Calculated properties

Compound & Symmetry & Theory & Result \\
\hline
C$_{19}$H$_{16}$N$_2$O$_2$S & P$\bar{1}$, triclinic & DFT-HSE06 & calculated E$_{gap}$ 2.86 eV \\
TlPmSiS$_4$ & P2$_1$/m, monoclinic & r2SCAN+rVV10 & mean Bader basin volume V$_{Bader}$ of Tl 30.2 Å³; mean Bader basin volume V$_{Bader}$ of Pm 18.3 Å³; mean Bader basin volume V$_{Bader}$ of Si 5.3 Å³; mean Bader basin volume V$_{Bader}$ of S 29.6 Å³ \\
alpha-Mg$_3$Sb$_2$ & - & r2SCAN with spin–orbit coupling & valence-band spin splitting Δ$_v$ 0.00 meV; k-linear spin-splitting coefficient of the valence band 0.00 eV Å; spin-splitting energy ΔE (CB) 0.00 meV; SOC-induced spin-splitting parameter α (conduction band) 0.00 eV Å \\
BaMgZnBi$_2$ & P3m1, trigonal & r2SCAN+rVV10 & shortest Mg–Bi distance 2.87 angstrom; shortest Zn–Bi distance 2.88 angstrom; shortest Ba–Bi distance 3.51 angstrom \\
Ti3VN4 & Cmmm & DFT-r2SCAN & modulus of rigidity (G) 201 GPa; modulus of elasticity in tension 488 GPa; Poisson ratio 0.21; crystal density 5.54 g/cc; bulk modulus of elasticity 283 GPa; elastic anisotropy (universal index) 0.09 \\
Ba$_4$AgSn$_3$O$_{12}$ & Im$\bar{3}$m, cubic & DFT-r2SCAN & highest spin moment in any atom-centred sphere 0.31 Bohr magnetons \\
PbOsCl6 & C2/c & r2SCAN+rVV10 shifted to the HSE06 gap & n(589 nm) at 10° from c 2.04; real part of the refractive index for E ∥ b at 589 nm 2.19; refractive index n for 589 nm light polarised nearly normal to the b–c plane 2.59 \\
ThOs2Si2 & I4/mmm & DFT-r2SCAN & electron occupation of the 3p subshell per silicon atom 2.7; band center ε_3p − E$_F$ of occupied Si states -4.00 eV \\
Li$_2$MgGeBr$_6$ & R3, rhombohedral & r2SCAN+rVV10 & energy separation ΔE to the next valence band 0.67 eV \\
Pd9Zn2Bi & P4/mmm & DFT-r2SCAN & electron occupation of the 6p subshell per bismuth atom 2.9; band center ε_6p − E$_F$ of occupied Bi states -4.52 eV \\
Hf$_2$AgAu & P4mm, tetragonal & DFT-r2SCAN & principal component of the electric field gradient at the silver site -4.68 ×10²¹ V/m²; Ag-site field-gradient asymmetry parameter 0.00 \\
Rb3K3MnBr8 & R-3m & r2SCAN+U+rVV10 & electron density-of-states effective mass 0.27 mₑ; CB effective density of states at 300 K 3.5e+18 cm^-3; ΔE to next CB (same spin) 1.57 eV; E$_{CBM}$(opposite spin) − E$_{CBM}$ 0.30 eV; hole effective mass m$_p$* 14 mₑ; m$_{dh}$* 9.2 mₑ \\
YAuZn$_{11}$ & C2/m, monoclinic & DFT-r2SCAN & principal component of the electric field gradient at the yttrium site -1.25 ×10²¹ V/m²; Y-site field-gradient asymmetry parameter 0.50 \\
KSnPS4 & P21/c & DFT-r2SCAN & elastic stiffness constant C$_{46}$ 3.9 GPa \\
Ca$_2$Nb$_3$O$_8$ & C2/m, monoclinic & DFT-r2SCAN & calculated E$_{gap}$ 0.08 eV \\
ScMgCu$_4$Zn$_2$ & P4/mmm, tetragonal & DFT-r2SCAN & plasma frequency 5.87 eV; square root of the mean-square Fermi velocity 6.94 ×10⁵ m/s; ρ·λ 10.3 ×10⁻¹⁶ Ω m²; ħω_p,min 5.79 eV; maximum plasma energy ħω_p 5.91 eV; resistivity–mean free path product along the best axis 10.3 ×10⁻¹⁶ Ω m² \\